{"formula": "Sr2MgBi2", "sg": "Cmc21", "case": "(100) surface, 7.3 Å film", "xc": "DFT-HSE06", "calculated E_gap [eV]": 0.47}
{"formula": "Ir3O12Sr5", "sg": "P-62m, No. 189", "xc": "r²SCAN+D3(BJ)", "near-Fermi-level density of states (DOS, window half-width ≈ 0.4 eV) [states/eV per atom]": 0.510}
{"formula": "As5Ga8Sb2Se", "sg": "C2, No. 5", "case": "far configuration", "xc": "DFT-HSE06", "calculated widest gap in the density of states around E_F [eV]": 0.575, "calculated electronic gap between occupied and empty levels [eV]": 0.000}
{"formula": "Fe3Pt", "sg": "R-3m", "case": "Ag substituting for Pt, 1 in 8", "xc": "OFR2", "near-Fermi-level density of states (DOS, window half-width ≈ 0.4 eV) [states/eV per atom]": 0.675, "degree of spin polarisation around E_F [%]": -51.98, "total magnetization of the cell [Bohr magnetons]": 70.05, "maximum site-projected spin moment [Bohr magnetons]": 2.820}
{"formula": "(101)-oriented Fe2Ge2Th surface", "sg": "I4/mmm, No. 139", "case": "t_film = 3.8 Å", "xc": "DFT-PBEsol", "net magnetization [μB per atom]": 0.17}
{"formula": "rock salt CdS", "sg": "Fm-3m, No. 225", "case": "Sr on the Cd site, 1 out of 16", "xc": "optB88-vdW", "substitution energy [eV]": -3.27}
{"formula": "HfP2Sc2", "sg": "P4/mbm, No. 127", "case": "Te on the P site, 1 out of 16", "xc": "DFT-PBEsol", "near-Fermi-level density of states (DOS, window half-width ≈ 0.4 eV) [states/eV per atom]": 0.686}
{"formula": "(001)-oriented Mg5Pd6Sn surface", "sg": "P2/m, No. 10", "case": "t_film = 6.6 Å", "xc": "DFT-HSE06", "remark": "doubtful: it includes the strain energy of another functional's geometry", "surface formation energy [J/m^2]": 1.17}